Computed values

bare W(110), tetraisopropoxohafnium adsorbed on a full inhibitor layer of aniline (bound by aniline → C6H6N* + ½ H2; 2.7 per nm²), less one molecule per cell,, 1.48 nm² cell; r²SCAN+rVV10; minimum Hf(molecule)–W(surface) distance: 3.02 Å; minimum O(molecule)–W(surface) distance: 2.11 Å; vertical position of the precursor's Hf atom relative to the topmost non-hydrogen atom of the unperturbed layer, positive above: 0.6 Å; net charge of the adsorbed molecule by Bader charge analysis: -0.30 e
Cu(111) (clean surface), reaction Ru(EtCp)(dmpd) → Ru(dmpd)* + EtCp* (Ru(EtCp)(dmpd) = (2,4-dimethylpentadienyl)(ethylcyclopentadienyl)ruthenium) at a full inhibitor layer of butanethiol (bound by BuSH → C4H9S* + ½ H2; 6.1 per nm²), 1.48 nm² cell; rev-vdW-DF2//r²SCAN+rVV10 (remark: not checked against measurements; a surface atom is drawn up, over an unknown barrier; from a constrained structure, not a true saddle; its electronic state is in doubt); E_TS relative to the separated reactants: 3.80 eV; E_TS − E_IS, with the adsorbed state as initial state (IS): 4.20 eV; transition-state energy difference between the inhibited and uninhibited surfaces (inhibited − uninhibited, each at its best site): 3.30 eV
amorphous SiO2 with 4.1 OH per nm², reaction O-[C3H9Si]* + Co(iPr-amd)2 → O-Co(iPr-amd)* + [C3H9Si]iPr-amd (Co(iPr-amd)2 = bis(N,N'-diisopropylacetamidinato)cobalt) at a full inhibitor layer of (dimethylamino)trimethylsilane (bound by SiMe3(NMe2) + H* → SiC3H9* + C2H7N; 2.8 per nm²), less one molecule per cell,, 1.45 nm² cell, gas at 10 Pa; transition-state theory on HSE06-D3(BJ)//r²SCAN+rVV10 (remark: not checked against measurements; a higher saddle may lie on the way; an unconfirmed saddle; one patch of a glass that a learned potential made; the slab has a lower form; with estimated vibrations); log10 of the rate constant from the adsorbed state in s⁻¹ at 250 °C: -23.4
Ru(0001) (clean surface), reaction Hf(MeCp)2Me2 → C14H19Hf* + H* (by C-H scission; Hf(MeCp)2Me2 = dimethylbis(methylcyclopentadienyl)hafnium) at a full inhibitor layer of (dimethylamino)trimethylsilane (bound by SiMe3(NMe2) → SiC5H14N* + ½ H2; 1.9 per nm²), 1.57 nm² cell; rev-vdW-DF2//r²SCAN+rVV10 (remark: not checked against measurements; the inhibitors move aside, over an unknown barrier); E_TS relative to the separated reactants: 0.98 eV; E_TS − E_IS, with the adsorbed state as initial state (IS): 1.63 eV; transition-state energy difference between the inhibited and uninhibited surfaces (inhibited − uninhibited, each at its best site): 3.07 eV; energy of the adsorbed products relative to the separated reactants: 0.28 eV
bare TiN(100), reaction [C6H6N]* + InMe3 → Me* + [C6H6N]InMe2* (InMe3 = trimethylindium) at a full inhibitor layer of aniline (bound by aniline → C6H6N* + ½ H2; 4.5 per nm²), less one molecule per cell,, 1.78 nm² cell; r²SCAN+rVV10; transition-state Bader charge of the reacting Ti atom: 1.95 e; transition-state Bader charge of the reacting N atom: -1.24 e; transition-state Bader charge of the reacting In atom: 1.34 e; transition-state Bader charge of the reacting C atom: -0.43 e
amorphous HfO2 surface with an OH density of 6.7 nm⁻², reaction O-H* + GeCl4 → O-GeCl3* + HCl, 1.19 nm² cell; rev-vdW-DF2//r²SCAN+rVV10 (remark: r2SCAN+rVV10 missed its lab check on barriers; a higher saddle may lie on the way; one patch of a glass that a learned potential made; the saddle may be that of another motion); E_TS − E_IS, with the adsorbed state as initial state (IS): 0.51 eV; E_TS relative to the separated reactants: -0.49 eV
amorphous Al2O3 with 7.2 OH per nm², bis(acetylacetonato)dioxomolybdenum adsorbed on a full inhibitor layer of aniline (bound by aniline + OH* → C6H6N* + H2O; 4.5 per nm²), 1.11 nm² cell; transition-state theory on optB88-vdW//r²SCAN+rVV10 (remark: not checked against measurements; crowded by its periodic images; one patch of a glass that a learned potential made; the slab has a lower form; with estimated vibrations); Arrhenius E_a for molecular desorption at 250 °C: 0.95 eV; log10(k_des/s⁻¹) for molecular desorption at 150 °C: 7.2; log10(k_des/s⁻¹) for molecular desorption at 250 °C: 9.4; log10(k_des/s⁻¹) for molecular desorption at 350 °C: 10.8
amorphous MoO3 with 4.1 OH per nm² (a model of molybdenum's native oxide), carrying the product of O-H* + Mo(NMe2)4 → O-Mo(NMe2)3* + HNMe2, reaction Mo(NMe2)3* + H2 → MoH(NMe2)2* + HNMe2, 1.46 nm² cell; optB88-vdW//r²SCAN+rVV10 (remark: not checked against measurements; a spin crossing wasn't calculated; its electronic state is in doubt; one patch of a glass that a learned potential made; the precursor's own reaction is doubtful); E_TS relative to the separated reactants: 0.89 eV
wz-CoO(0001) with 5.7 bridging OH nm⁻², as a model of the native oxide on cobalt, reaction [C4H9O3P]H* + Ru(EtCp)2 → [C4H9O3P]Ru(EtCp)* + EtCpH (Ru(EtCp)2 = bis(ethylcyclopentadienyl)ruthenium) at a full inhibitor layer of butylphosphonic acid (bound by BuPO3H2 → PC4H10O3* + H*; 2.8 per nm²), 1.40 nm² cell, gas at 10 Pa; transition-state theory on HSE06-D3(BJ)//r²SCAN+rVV10 (remark: not checked against measurements; an unconfirmed saddle; with estimated vibrations); Arrhenius activation energy E_a with the adsorbed state as initial state, T = 250 °C: 2.24 eV; log10 of the rate constant from the adsorbed state in s⁻¹ at 250 °C: -8.3; log10(k_rev/s⁻¹) at 250 °C: 6.8; lg(r_f / s⁻¹) per site, reverse reaction excluded, T = 250 °C: -14.2
bare Ta(110), MoF6 adsorbed, 1.23 nm² cell, gas at 10 Pa; transition-state theory on optB88-vdW//r²SCAN+rVV10 (remark: not checked against measurements; the adsorbed molecule has a nearly broken bond); base-10 logarithm of the equilibrium fractional coverage of the intact adsorbate at 250 °C, without reactions: 0.0
amorphous Si3N4 with 4.3 NH2 and 4.3 NH per nm², carrying the product of RuCpEt(CO)2 → RuC9H10O2* (with new covalent bonds), reaction Ru(C5H5)Et(CO)2* + H2 → RuH(C5H5)(CO)2* + C2H6, 1.16 nm² cell, gas at 10 Pa; transition-state theory on rev-vdW-DF2//r²SCAN+rVV10 (remark: not checked against measurements; a higher saddle may lie on the way; an approximate top, which may be no true saddle; its edge-sharing tetrahedra may be unusually reactive; one patch of a glass that a learned potential made; the adsorbed and transition states count from slightly different forms of the surface; the reference surface relaxed to a lower form; the slab has a lower form; with estimated vibrations); log10 of the rate constant from the adsorbed state in s⁻¹ at 250 °C: -7.3
amorphous-like RuO2 layer on Ru(0001) with 3.8 surface OH per nm² (modelling Ru's native oxide), reaction C4H9S* + H2O → BuSH + OH* at a full inhibitor layer of butanethiol (bound by BuSH + OH* → C4H9S* + H2O; 3.8 per nm²), 1.57 nm² cell, gas at 10 Pa; transition-state theory on rev-vdW-DF2//r²SCAN+rVV10 (remark: r2SCAN+rVV10 missed its lab check on layers' densities and losses; a higher saddle may lie on the way; a structure isn't fully relaxed; its electronic state is in doubt; one patch of a glass that a learned potential made); Arrhenius activation energy E_a with the adsorbed state as initial state, T = 250 °C: 1.82 eV; log10 of the rate constant from the adsorbed state in s⁻¹ at 250 °C: -3.4; log10 of the reaction probability at 250 °C: -14.5
Co(0001) (clean surface), reaction [C2H5O]* + MoCl5 → Cl* + [C2H5O]MoCl4* at a full inhibitor layer of ethanol (bound by EtOH → C2H5O* + ½ H2; 5.4 per nm²), 1.47 nm² cell; optB88-vdW//r²SCAN+rVV10 (remark: not checked against measurements; its electronic state is in doubt; the top may be a constrained point on the way into the layer); E_TS relative to the separated reactants: -1.24 eV
Mo(110) surface covered by half a monolayer of oxygen on triply coordinated sites in a (2×1) pattern, reaction MoF6 → MoF5* + F*, 1.12 nm² cell, gas at 10 Pa; transition-state theory on rev-vdW-DF2//r²SCAN+rVV10 (remark: this method missed its lab check on sticking probabilities; from a constrained structure, not a true saddle; its electronic state is in doubt; with estimated vibrations); log10(k_rev/s⁻¹) at 250 °C: 4.7
bare TaN(100) (cubic, distorted), reaction HfCp2Cl2 → C10H9Cl2Hf* + H* (by C-H scission, with the H going to the surface's N; HfCp2Cl2 = dichlorobis(cyclopentadienyl)hafnium), 1.54 nm² cell, gas at 10 Pa; transition-state theory on rev-vdW-DF2//r²SCAN+rVV10 (remark: this method missed its lab check on sticking probabilities; a structure isn't fully relaxed; its electronic state is in doubt; the ideal slab's distortion is peculiar to this cell; the product can fall back, so it assumes a further step that takes 1 s; with estimated vibrations); log10 of net reaction events per site per second at 150 °C, disregarding competing reactions: -3.1; log10 of net reaction events per site per second at 250 °C, disregarding competing reactions: -2.5; log10 of net reaction events per site per second at 350 °C, disregarding competing reactions: -2.1; log10 of net reaction events per site per second at 450 °C, disregarding competing reactions: -2.0